Simulation summary

Calculations on ScCu14Al (P4/mmm) with r²SCAN yield a bulk modulus of 146 GPa.
Calculations on B1 Co6 P3 Pt18 (Pmmm) with r²SCAN yield a bulk modulus of 231 GPa.
With r²SCAN, we obtain for Cs1 Se6 Zr3 (Cm) a bulk modulus of 24 GPa.
Calculations on palmierite-type Ba3Nb2O8 with r²SCAN yield a bulk modulus of 74 GPa.
With r²SCAN, we obtain for La2 Pt1 (Pnma) a bulk modulus of 52 GPa.
With r²SCAN, we obtain for Ge2 Ta1 (I4/mmm) a bulk modulus of 162 GPa.
With r²SCAN+U, we obtain for Cs1 Cu1 Mo1 O4 (I-4) a bulk modulus of 25 GPa.
With r²SCAN, we obtain for Hf7 Ir2 N6 (R-3m) a bulk modulus of 252 GPa.
With r²SCAN, we obtain for Fe6 Sn23 (Fm-3m) a bulk modulus of 56 GPa.
With r²SCAN+rVV10, we obtain for B1 N1 O3 Pt1 Sr4 (P4/nmm) a bulk modulus of 108 GPa.
With r²SCAN+U, we obtain for Cu1 Li15 Ni4 O32 P8 (P1) a bulk modulus of 61 GPa.
With r²SCAN, we obtain for Ir1 Ru1 Y2 (P4/mmm) a bulk modulus of 130 GPa.